- wurtzite GaN, gallium-site germanium, charge +1: PBEsol separation between the germanium atom and each of its 4 nearest nitrogen atoms 1.90 Å, longitudinal force constant Φ$_L$(Ge–N) for the 4 N atoms nearest to Ge 11.2 eV/Å²
- substitutional Si on the C site near the SiO$_2$/4H-SiC(11-20) interface, 3.7 Å into the 4H-SiC from interface 2, at a site bonded to 4 Si: r2SCAN (remark: one site in one model; includes a wider rearrangement of the stack; not converged with the cell's size; the same calculation in HSE06 missed its lab check) effective electron correlation energy, U_eff, of the defect in charge state 0 2.20 eV
- gaseous Hf(OMe)2, name: dimethoxohafnium: PBE0-D3(BJ)//ωB97X-D3(BJ) (remark: not checked against measurements) first vertical ionization energy 6.52 eV, adiabatic ionization potential 6.01 eV, EA (adiabatic) 0.26 eV, anion VDE 0.49 eV
- Ne–Sb pair (neutral atoms, isolated), lowest electronic state found, relative to the separate atoms: scalar-relativistic ωB97M-V (remark: not checked against measurements) interaction potential at an internuclear distance of 3 Å 0.107 eV, interaction potential at an internuclear distance of 3.25 Å 0.042 eV
- hydroxylated (0001) surface of α-Al$_2$O$_3$ with a bridging OH density of 15.3 nm⁻², reaction O-SiMe3* + TiCl4 → O-TiCl3* + SiMe3Cl (inhibitor's displacement; following O-H* + SiMe3(NMe2) → O-SiMe3* + HNMe2; the grafted Si is bonded to one O of the surface), 1.37 nm² cell: HSE06-D3(BJ)//r²SCAN+rVV10 (remark: not checked against measurements) binding energy before reaction (negative if bound) -0.78 eV, ΔE$_{rxn}$ from the separated reactants to the separated products, at the most favourable site found -1.52 eV
- L21 MgNi$_2$Sn: PBEsol (remark: not checked against measurements) λ$_{ep}$ 0.316, transport electron-phonon coupling constant λ$_{tr}$ 0.357, ω$_{log}$ 12.9 meV
- ordered Na$_{0.5}$Li$_{2.5}$Sn$_2$ [R3m], r2SCAN structure: PBEsol + Boltzmann transport with a constant mean free path (remark: the same calculation in r2SCAN missed its lab check) ordinary Hall coefficient R$_0$ at 295 K in a weak field parallel to a (negative for electron-like carriers) -9.33 ×10⁻¹⁰ m³/C, ordinary Hall coefficient R$_0$ in the low-field limit (T = 295 K, H ∥ c, negative for electrons) -3.50 ×10⁻¹⁰ m³/C, 295 K ordinary Hall coeff. (low field, avg. over directions, − for electrons, + for holes) -7.39 ×10⁻¹⁰ m³/C
- lone Ru ad-atom on Ir(110): PBEsol (remark: the same calculation in r2SCAN+rVV10 missed its lab check on metal adatoms; functionals disagree on its spin) ΔE$_{ads}$ from the free atom (negative = exothermic) -6.965 eV
- TaN [Fm-3m], in shear on (110) along [1-10], other stresses relaxed: RPBE (remark: not checked against measurements; in r2SCAN the structure is unstable, or nearly so, even before it's strained; earlier instabilities weren't tested) shear strain (engineering) at peak stress 14 %
- β-Si3N4 [P63/m], Cr on Si's site, charge +1, spin 1/2, about Cs symmetry, nucleus: Si with 4 N at 1.72 to 1.76 Å, 2.96 Å from the atom with the most spin, mean of 2 alike: DD-PBE0 on HSE06 geometries spin density integrated over the atom's Voronoi cell 0.006 electrons
- zinc-blende Al$_{0.67}$Sc$_{0.33}$N co-doped with 8.33% Be on the cation sublattice and 8.33% O on the anion sublattice, stress-free, one quasi-random Al28Sc16Be4N44O4 cell: r²SCAN+rVV10 effective number of nearest neighbors of Al 4.0, mean interatomic distance from Al to its bonded neighbors 1.902 Å, effective number of nearest neighbors of Sc 4.0, mean interatomic distance from Sc to its bonded neighbors 2.067 Å, effective number of nearest neighbors of Be 3.0, mean interatomic distance from Be to its bonded neighbors 1.702 Å
- single molybdenum adatom on Cu(111) whose surface layer is a quarter In: transition-state theory on r²SCAN+rVV10 (remark: not checked against measurements; functionals disagree on its spin; the added element's arrangement is assumed; the prefactor is assumed, and may be tenfold off) k$_{ex}$ per path, adatom ↔ surface atom (T = 25 °C) 3.1e-06 s⁻¹, k$_{ex}$ per path, adatom ↔ surface atom (T = 100 °C) 0.012 s⁻¹, k$_{ex}$ per path, adatom ↔ surface atom (T = 250 °C) 140 s⁻¹, k$_{ex}$ per path, adatom ↔ surface atom (T = 400 °C) 25000 s⁻¹
- β-Ga$_2$O$_3$(100) slab in vacuum (6 cation layers, bulk space group C2/m), indexed on a 12.2 × 3.0 × 5.8 Å cell, 2×1 cell, with 1 × (O replaced by 2 Cl) on each face per 35 Å² cell: one-shot HSE06 on r²SCAN+rVV10 orbitals and geometries (remark: not checked against measurements; the k-mesh can miss a band edge) EA (bulk band edge, mean of both faces) 5.92 eV
- reaction Co(tmeda)Cl2* + Si* → Co(tmeda)Cl* + SiCl* on Co/Si-terminated CoSi(100) precovered with 14.1 Si per nm², 1.56 nm² cell, tmeda: tetramethylethylenediamine: rev-vdW-DF2 (remark: this method missed its lab check on clean surfaces' barriers; the surface itself rearranges; the clean surface was searched harder than the layer; it binds differently on the clean surface; the clean surface's cell may differ in width) change in transition-state energy from the clean surface, with both energies relative to the gas 1.97 eV
- interstitial B segregated to the (101)[010] STGB of the θ phase CuAl$_2$, one solute atom per 0.92 nm²: RPBE (remark: not checked against measurements; a lower structure of the clean boundary exists) free-surface minus interface segregation energy per solute atom (Rice-Wang, negative = embrittling), with the most stable site on either fracture surface 0.04 eV
- cyclo[CH$_2$CH$_2$CH$_2$CHCH]_ads → cyclo[CH$_2$CH$_2$CHCHCH]_ads + H_ads at the ruthenium (10-15) surface: r²SCAN+rVV10//rev-vdW-DF2 (remark: not checked against measurements) reaction energy E$_{rxn}$, non-interacting separate adsorbates -0.50 eV
- the aqueous equilibrium [Ru(C6H6O7)(H2O)4]⁺ ⇌ [Ru(C6H5O7)(H2O)3] + H2O + H⁺, ligand, in any protonation state: citrate: ωB97M-V/SMD//B3LYP-D4 with no outer waters and a literature proton hydration energy (remark: this method missed its lab check; the method's mean absolute error on like measurements is 4.1 log units) pKa (25 °C) -5.8, standard Gibbs free energy of reaction at 25 °C -33.0 kJ mol⁻¹
- zinc-blende GaP [F-43m], gallium-site arsenic, with the pure elements as reservoirs: HSE06 (remark: not checked against measurements) E$_{form}$ (E$_F$ at midgap) 2.96 eV, preferred defect charge q with the electron chemical potential at mid-gap 1 e, E$_{form}$ at the VBM (q = +2) 1.11 eV, E$_{form}$ at the VBM (q = +1) 1.83 eV, E$_{form}$ at the VBM (q = 0) 2.96 eV, E$_{form}$ at the VBM (q = -1) 5.12 eV
- Cu2O(100) with 5.6 bridging OH per nm² (a model of copper's native oxide), tricarbonyl(trimethylenemethane)ruthenium adsorbed on a full inhibitor layer of acetylacetone (enol) (bound by Hacac + OH* → C5H7O2* + H2O; 2.8 per nm²), less one molecule per cell,, 1.43 nm² cell, gas at 10 Pa: transition-state theory on rev-vdW-DF2//r²SCAN+rVV10 (remark: not checked against measurements; with estimated vibrations) log10(θ) at adsorption-desorption equilibrium for the intact molecule, 250 °C, reactions ignored -9.5
- W(110) (clean surface), reaction Si(nPr)(OMe)3 → Si(nPr)(OMe)2* + OMe* (Si(nPr)(OMe)3 = trimethoxy(propyl)silane), 1.13 nm² cell: r²SCAN+rVV10 (remark: this method missed its lab check on barriers; the adsorbed molecule has a nearly broken bond) activation barrier from the adsorbed state 0.13 eV
- gas-phase abstraction Rh(C2H4)2(acac) + CH3 → Rh(CH3C(O)CHC(CH2)O)(C2H4)2 + CH4, acac: acetylacetonate: ωB97X-D3(BJ) R_C–H (reacting bond in reactant 1) 1.10 Å, Mayer bond order of the reacting C-H bond in the first reactant 0.96, Hirshfeld partial charge on the Rh atom of the first reactant 0.36 e, Hirshfeld (stockholder) charge on the carbon atom at the site of reaction in the first reactant -0.12 e
- substitutional Si on the Sc site at the Σ5 (310)[001] symmetric tilt grain boundary in L1₂-ordered Al$_3$Sc, substituting on the most open Sc site, one solute atom per 1.06 nm²: r2SCAN (remark: not checked against measurements) segregation energy from substitutional solution in the Al$_3$Sc bulk (negative when the solute is bound) -0.71 eV
- Co [P6$_3$/mmc], freestanding 0.49-nm-thick (11-20)-oriented thin film, 4 atomic layers: r²SCAN on rescaled PBEsol geometries (remark: not checked against measurements) energy ΔE above the bulk crystalline phase (T = 0 K) 0.668 eV per atom, excess energy normalized by the nominal surface area at 0 K 2.50 J/m²
- pristine GaAs(110), surface Ga atom (bonded to 3 As, and to O of the adsorbate; 0.5 Å below the adsorbate-free surface's top heavy atom; one of 2 alike) beside the adsorbed product of the step MoO2Cl2 → MoO2Cl* + Cl*, coverage 0.74 per nm²: r²SCAN ΔSCF on r²SCAN+rVV10 geometries (remark: its lab check passed, but had no case like this; the product may have lower forms) gallium 2p3/2 core-electron binding energy shift (ΔCEBE) from the same level in the substrate 0.08 eV, initial-state part of BE(Ga 2p3/2) − BE(substrate Ga 2p3/2) -0.20 eV, relaxation contribution to the Ga 2p3/2 chemical shift with respect to the substrate peak 0.28 eV
- MoSi2 [I4/mmm], free-standing 0.46 nm diameter [100] nanowire, 4 atoms per repeat, as Mo2Si2: r2SCAN (remark: magnetic here, unlike the bulk, perhaps spuriously; functionals differ widely on its moments; another spin state competes) DOS at E$_F$ 0.265 states/(eV atom)
- bare Mo(110) versus amorphous Si3N4 with 4.3 NH2 and 4.3 NH per nm², initial uptake of Mo(CO)6 after the inhibitor butanal (100 Pa; a layer with a one-molecule gap in each cell wherever it stays), precursor at 10 Pa: transition-state theory on r²SCAN+rVV10 (no better than guessing on published processes) (remark: this method missed its lab check on sticking probabilities; first steps on ideal surfaces, not a film's selectivity; one patch of a glass that a learned potential made; the slab has a lower form; this approach missed its lab check on selectivity) log10 of the uptake selectivity for Mo(110) over Si$_3$N$_4$ (ratio of rates) at 150 °C -10.5, log10 of the uptake selectivity for Mo(110) over Si$_3$N$_4$ (ratio of rates) at 250 °C -9.2, log10 of the uptake selectivity for Mo(110) over Si$_3$N$_4$ (ratio of rates) at 350 °C -8.2
- m-HfO$_2$(001) between two Ti$_3$AlC(001) contacts, mean line of the regular Al atoms inside the electrode in a stack: r²SCAN ΔSCF (remark: one small model of the interface) BE(Al 2p) from the Fermi level after calibration against a single measured line 72.07 eV
- Si2N2O [Cmc21], vacancy of O next to a vacancy of O, charge +1, spin 1/2, about Cs symmetry: DD-PBE0 on HSE06 geometries (remark: this charge is never the stable one) summed spin population Σρ(N) 0.34 electrons, summed spin population Σρ(O) 0.02 electrons, summed spin population Σρ(Si) 0.63 electrons
- gaseous Hf(OSiH2OSiH2OH)Cl3: ωB97X-D3(BJ) magnitude of the dipole moment 5.18 D
- interstitial C at the asymmetric 104° grain boundary (2 -3 5)/(-1 0 -1) in MnP-type NiSi, site ranked 3 of 147 from the most stable by a learned potential, 0.79 solute atoms per nm²: LAK + Landauer transport (remark: the same calculation in r2SCAN missed its lab check on pure metals' clean boundaries; may depend on the cell's size; may not be converged) ΔRA relative to the clean boundary -0.121 fΩ m², area-normalized resistance 1.89 fΩ m², mean electron reflectance with the (2 -3 5) grain as the incident side 51.2 %, mean electron reflectance with the (-1 0 -1) grain as the incident side 54.6 %, Landauer conductance per unit area 0.2802 ×10¹⁵ S/m²
- diamond cubic Si [Fd-3m], hafnium at an interstitial site, net spin 3 μB at charge +1 and 2 μB at charge 0: DD-r²SCAN (remark: the spin is unsure) ΔQ (+1/0) 0.76 amu^½ Å, maximum ionic displacement between the +1 and 0 charge states 0.04 Å
- TiSi$_2$ [Cmcm], Ti–Si vacancy pair: RPBE + transition-state theory with r²SCAN vibrations (remark: the same calculation in r2SCAN missed its lab check on diffusion in compounds; a lower path may exist) log₁₀ of the defect's own diffusivity parallel to b (cm²/s, not multiplied by defect concentration) at 300 °C -24.7